First-principles data

Task: estimate the HSE06 result for Ga₃AgAs₂Te₂ (space group P-4m2, no. 115).
Answer: calculated direct band gap 0.725 eV

Q: What does rev-vdW-DF2 give for ordered Hf₀.₅Ti₀.₅O₂ (space group I4₁md, no. 109) (+2.4% uniaxial strain along [001])?
A: The V/N is 11.6 Å³ per atom.

Task: estimate the LDA result for ZrBa₂GeO₆ (space group P4/mmm, no. 123) (on the lattice of Ba2ZrSnO6).
Answer: calculated band gap 1.08 eV

Q: What does HSE03 give for ordered Ba₀.₅Ca₀.₅ (space group Pm-3m, no. 221)?
A: The calculated band gap is 0.00 eV.

Task: estimate the SCAN result for Cu₂TiMg (space group P4/mmm, no. 123) (remark: doubtful: it includes the strain energy of another functional's geometry).
Answer: formation energy per atom -0.16 eV per atom

Task: estimate the r²SCAN+D4 result for ordered AlP₀.₆As₀.₄ (space group R3m, no. 160).
Answer: V/N 21.3 Å³ per atom

Task: estimate the PBE0 result for LiNaCl2 (space group I-42d).
Answer: calculated band gap 7.30 eV

Task: estimate the r²SCANh result for IrKTe₂ (space group P-3m1, no. 164).
Answer: calculated band gap 1.63 eV